Computed values

Within r²SCAN, Zr3O2 (Imm2) is found to have a density of 6.76 g/cm³, an energy above competing phases of 31 meV/atom, a cohesive energy of 6.87 eV/atom and a states at Fermi level of 0.07 per eV per atom.

ZnGeC (P-3) was studied in r²SCAN, where its density equals 5.00 g/cm³, its energy above competing phases equals 63 meV/atom, its cohesive energy equals 4.26 eV/atom and its states at Fermi level equals 0.14 per eV per atom.

Within r²SCAN, Ba3O2(O2) (I4/mmm) is found to have a density of 5.84 g/cm³, an energy above competing phases of 6 meV/atom and a cohesive energy of 4.96 eV/atom.

Cu2O(SeO4) (C2/m) was studied in r2SCAN+U, where its density equals 4.69 g/cm³.